| formula | case | theory | remark | q_Bader(attacked Al) [e] | Bader effective charge of the departing O atom [e] | net Bader charge on the reacting molecule's Br [e] | QTAIM charge of the transferred H atom [e] |
|---|---|---|---|---|---|---|---|
| amorphous Al2SiO5 network | reaction Al-O + HBr → Al-Br + H-O of one molecule with one Al-O bond, at one 2.09 Å bond picked for a low transition state, with the attacked Al bonded to 5 O, and the leaving O to 1 Si and 2 Al at angles of 92° and 132° to the bond, at the transition state | r2SCAN+rVV10 | a learned potential made the glass | 2.50 | -1.56 | -0.40 | 0.34 |